DFT results

| Compound | Space group | Case | Method | Remark | Vacuum work function [eV] |
|---|---|---|---|---|---|
| tetragonal NiCu₂Al₃(101) slab | P4/mmm, no. 123 | 11.2 Å film | HSE03 | - | 4.18 |
| monoclinic Hf₂CoAu(010) slab | P2₁/m, no. 11 | 6.2 Å film | HSE | - | 3.93 |
| hexagonal Ti₄Al₃(0001) slab | P6₃/m, no. 176 | 6.7 Å film | r²SCAN | - | 4.39 |
| PdTi2Ge2 | P4/mbm | (100) surface, 6.4 Å film | r²SCAN | - | 3.75 |
| trigonal HfTiNbN₃(11-20) slab | P3m1, no. 156 | 6.2 Å film | BLYP | - | 2.67 |
| hexagonal LaCu₃Ge₂(10-10) slab | P6₃/mmc, no. 194 | 3.5 Å film | GGA-PBEsol | - | 3.85 |
| monoclinic NiAu₂Zn₂(001) slab | C2/m, no. 12 | 15.9 Å film | GGA-PBEsol | - | 4.43 |
| tetragonal Hf₂AgCu(110) slab | P4mm, no. 99 | 11.7 Å film | GAM | - | 4.15 |
| Tl2HgSiSe4 | I-42m | (001) surface, 13.4 Å film | r²SCAN | - | 5.63 |
| tetragonal Ti₂PdNi₂(100) slab | P4/mbm, no. 127 | 13.5 Å film | AM05 | - | 3.44 |
| orthorhombic HfAs(001) slab | Cmcm, no. 63 | 10.9 Å film | GGA-PBEsol | - | 3.21 |
| orthorhombic Ni₅Ge(010) slab | Cmmm, no. 65 | 15.5 Å film | HISS | doubtful: the cells may be in different spin or electronic states, so their differences needn't come from the stated change | 4.45 |
| hexagonal GdPdSb(10-10) slab | P6₃mc, no. 186 | 3.9 Å film | HSE | - | 4.60 |
| trigonal PdPtSb₂(10-10) slab | P-3m1, no. 164 | 7.1 Å film | r2SCAN+SOC | - | 4.72 |
| trigonal PtAg(0001) slab | P-3m1, no. 164 | 9.5 Å film | r²SCAN | - | 4.70 |
| rhombohedral La₂SbSe(11-20) slab | R-3m, no. 166 | 6.6 Å film | GGA-PBEsol | - | 3.24 |
| monoclinic Nb₄VC₅(110) slab | C2/m, no. 12 | 8.8 Å film | HSE | - | 3.45 |
| tetragonal Zr₃Ti₂Ag(110) slab | P4/mmm, no. 123 | 4.3 Å film | GGA-PBEsol | - | 3.94 |
| tetragonal MnFeAl₄(101) slab | P4/mmm, no. 123 | 11.3 Å film | GGA-PBEsol | doubtful | 4.20 |
| ordered ZrS₁.₇₅Se₀.₂₅ | - | P_{S} center (site 3 of 3) in a sheet, 1 in 21 | HSE | doubtful: the k-mesh, or the interpolation on it, may be too coarse | 6.64 |
| TiZrTaSe₆ | - | Cd_{Ti} center in a sheet, 1 in 4 | r²SCAN | - | 5.17 |
| orthorhombic LaYPt₂(010) slab | Amm2, no. 38 | 7.6 Å film | r²SCAN | - | 3.15 |
| monoclinic HfTi₄C₂N₃(001) slab | C2/m, no. 12 | 19.3 Å film | GGA-PBEsol | - | 3.83 |
| hexagonal ordered LaNiGe₀.₅Si₀.₅(11-20) slab | P-6m2, no. 187 | 4.1 Å film | HSE | - | 3.68 |
| tetragonal YTe₂(100) slab | P4/nmm, no. 129 | 15.3 Å film | optPBE-vdW | - | 5.05 |
| HfTa2Te6 | C2/m | sheet, 2 layers | r2SCAN+D3(BJ) | - | 4.74 |
| tetragonal LaNi₂BiAs(100) slab | P4/nmm, no. 129 | 6.6 Å film | GGA-PBEsol | doubtful: the cells may differ in a second way, such as a distortion that only some of them made, so their differences needn't come from the stated change | 3.89 |
| rhombohedral PdSnSe₂(11-20) slab | R-3m, no. 166 | 3.9 Å film | GGA-PBEsol | - | 4.64 |
| trigonal IrAg₂CuAl₄(11-20) slab | P3m1, no. 156 | 10.5 Å film | r²SCAN | doubtful: the cells may differ in a second way, such as a distortion that only some of them made, so their differences needn't come from the stated change | 4.59 |
| tetragonal HfFeGe(100) slab | I4/mmm, no. 139 | 3.7 Å film | PBEsol+SOC | - | 4.40 |
| tetragonal HfNiGe₂(100) slab | P4/nmm, no. 129 | 5.7 Å film | r²SCAN | - | 4.52 |
| tetragonal Y₃CuZn₂(101) slab | P4/mmm, no. 123 | 6.6 Å film | SG4 | - | 3.55 |